Computed values

Within DFT-r2SCAN, BeHg2Te4Zn (I-42m) is found to have a net magnetic moment of 0.0 μB per atom.

A (1 1 0)-oriented surface of β-mercury tetraborate was studied in DFT-r2SCAN, where its ionization potential equals 7.3 eV.

Within DFT-r2SCAN, LiSrCu7Mn3Ge4Se16 (P1) (remark: the magnetic order is undecided) is found to have a largest atomic moment of 4.30 μB, a magnetisation of 0.00 T and a lead of parallel spins over the best other order of -6 meV per magnetic atom.

LaRh (Cmcm) was studied in DFT-r2SCAN, where its net magnetic moment equals 0.0 μB per atom.

Ag2CTi2 (R-3m) was studied in DFT-r2SCAN, where its volume equals 15 Å³ per atom.

Within r2SCAN+U, BaF5PbRb (Cc) is found to have a volume of 22 Å³ per atom.

Within r2SCAN+rVV10, B3Ca4N6Na (Im-3m) is found to have a bulk modulus of 93 GPa.

FGaH2O2 (P-1) was studied in r2SCAN, averaged at 300 K, over all directions, where its mean hole mass equals 5.73 mₑ.

Within DFT-HSE06, Li3O6SbSr2 (Fddd) is found to have a computed least direct gap of 4.70 eV and a computed band gap with spin-orbit coupling of 4.70 eV.

Within r2SCAN+U, the (010) surface of VO (Pmmn) (on: cation) is found to have an adsorption energy of H on a metal or metalloid ion of 0.04 eV, an adsorption energy of OH on a metal or metalloid ion of -1.13 eV and an adsorption energy of H on a metal or metalloid ion less that of OH of 1.17 eV.

Within DFT-r2SCAN, Ag3Ga2Te5 (C2) is found to have a bulk modulus of 46 GPa.

GeIn4Te4 (I-4) was studied in r2SCAN+rVV10, where its shear modulus equals 17 GPa and its Young's modulus equals 44 GPa.

Within DFT-r2SCAN, IrLaO3ScSiSr (P4/nmm) is found to have a formation energy of -2.7 eV per atom.

Within r2SCAN+rVV10, the (100) surface of K3SbSe3 (P213) is found to have an ionization potential of 4.3 eV.

Within DFT-r2SCAN, the (11-3) surface of Nd2Re3B6 (C2/c) is found to have a work function of 3.6 eV.

Ga2GeNi3 (P6/mmm) was studied in DFT-r2SCAN, where its formation energy equals -0.3 eV per atom.